DFT results

[hybrid DFT (HSE06)] hexagonal GeO2, substitutional N on the O site adjacent to substitutional Y on the Ge site, lowest formation energy configuration for each q (remark: the pair may not be bound; the supercell may bias an open shell's anisotropy; a charge isn't stable at this strain; not checked against measurements): formation enthalpy change of the defect in charge state -1 with -2% equibiaxial strain in the (001) plane, Fermi energy at the valence-band edge = 164 meV
[hybrid DFT (HSE06)] Si2N2O (Cmc21), substitutional B on the Si site adjacent to an O antisite on the N site, lowest formation energy configuration for each q (remark: the pair may not be bound; it may have changed its form; not checked against measurements): formation enthalpy change of the defect in charge state -2 with -2% equibiaxial strain in the (001) plane, Fermi energy at the valence-band edge = 338 meV
[hybrid DFT (HSE06)] monoclinic ZrO2 (P21/c), Cl on O's site next to Sc on Zr's site, in its lowest form at each charge (remark: the supercell may bias an open shell's anisotropy; unreliable, as a carrier is only weakly bound; it may have changed its form; not checked against measurements): formation enthalpy change of the defect in charge state -1 with -2% equibiaxial strain in the (001) plane, Fermi energy at the valence-band edge = 445 meV
[hybrid DFT (HSE06)] 4H-SiC, substitutional vanadium on the Si site adjacent to a native C interstitial, lowest formation energy configuration for each q (remark: a charge isn't stable at this strain; not checked against measurements): change in defect formation energy at -2% biaxial strain in the (001) plane for charge state 0 = 977 meV
[hybrid DFT (HSE06)] rhombohedral LaAlO3 (R-3c), substitutional Zn on the Al site, lowest formation energy configuration for each q (remark: rough, as the host's stress is far from linear; it may have changed its form; not checked against measurements): formation enthalpy change of the defect in charge state -1 with -2% equibiaxial strain in the (001) plane, Fermi energy at the valence-band edge = 320 meV